Calculated properties

Sr2Ca2SbBiO (I4mm) was studied in LDA, where its hole eff. mass (directional harmonic avg.) equals 0.216 m₀.

Ni substituting for Co (Ni_Co) in MnCoPtZn (F-43m) (1 out of 8) was studied in r2SCAN, where its N(E) within ~0.4 eV of E_F equals 0.560 states/eV per atom, its spin polarization P close to the Fermi level equals -28.95 %, its total magnetization of the cell equals 39.85 μ_B and its maximum local spin moment equals 3.695 μ_B.

A neutral C interstitial in Hf2IrAl8 (P4/mmm) (33-atom cell, from the pure elements) was studied in LDA (remark: doubtful: it includes the strain energy of another functional's geometry), where its formation energy equals 0.54 eV.

Within PBEsol, La2Sc2Bi2P (I4/mmm) is found to have a C33 of 147.2 GPa, a C44 of 16.24 GPa, a Hill-averaged Poisson ratio of 0.276, a polycrystalline longitudinal elastic wave velocity v_l of 3.941 km/s, a polycrystalline transverse sound velocity of 2.194 km/s and a Debye temperature derived from elastic moduli of 240.1 K.